{"formula": "AgBr", "sg": "Cmcm", "xc": "rev-vdW-DF2", "D_calc [g/cm³]": 6.85, "energy relative to competing phases [meV per atom]": 35, "experiment": "AgBr (bromyrite, Fm-3m): density = 6.473 g/cm³ (298 K)"}
{"formula": "cubic Pt3K", "sg": "#221", "xc": "r2SCAN", "D_calc [g/cm³]": 14.87, "E_coh [eV per atom]": 4.11, "Fermi-level density of states [per eV per atom]": 0.775}
{"formula": "tetragonal RhCaSi", "sg": "#129", "xc": "r2SCAN", "D_calc [g/cm³]": 4.85, "E_coh [eV per atom]": 4.96, "Fermi-level density of states [per eV per atom]": 0.452}
{"formula": "hexagonal Sn2InIr6B3", "sg": "#189", "xc": "r2SCAN", "D_calc [g/cm³]": 14.14, "energy relative to competing phases [meV per atom]": 22, "E_coh [eV per atom]": 6.10, "Fermi-level density of states [per eV per atom]": 0.23}